Calculated properties

HSE06 on r2SCAN geometries predicts that a Zn atom (bonded to 4 O; 3.92 Å from the defect) at an O vacancy holding one H (charge +1; as H on metal; the missing O was bonded to 1 In, 1 Ga and 2 Zn; nearest metals Ga at 1.9 Å, Zn at 2.4 Å, Zn at 2.5 Å, In at 2.8 Å and Ga at 3.3 Å) in a-InGaZnO4 (cooling rate 270 K/ps) (remark: such values missed their lab check; a learned potential made the glass) has a nuclear quadrupole coupling constant C_Q of ⁶⁷Zn of -26.4 MHz.